Computed values

| Formula | Symmetry | System | Functional | Remark | Principal ²⁹Si hyperfine value (smallest in size) [MHz] | Principal ²⁹Si hyperfine value (middle in size) [MHz] | Principal ²⁹Si hyperfine value (largest in size) [MHz] |
|---|---|---|---|---|---|---|---|
| 4H-SiC | - | Zn incorporated on the Si sublattice (Zn_Si), 4H polytype, charge 0, spin 1, on the hexagonal site of Si, about Cs symmetry, nucleus: Si with 4 C at 1.87 to 1.90 Å, 3.71 Å from the atom with the most spin, mean of 2 alike | HSE | rough, as it's sensitive to the k-mesh; the isotropic part lacks core polarization | 10.1 | 13.3 | 13.9 |
| diamond cubic Si | Fd-3m | Al on Si's site next to Al on Si's site, charge -1, spin 1/2, about D3d symmetry, nucleus: Si with 4 Si at 2.35 to 2.36 Å, 7.59 Å from the atom with the most spin, mean of 6 alike | HSE | the isotropic part lacks core polarization | -1.71 | -1.78 | -4.16 |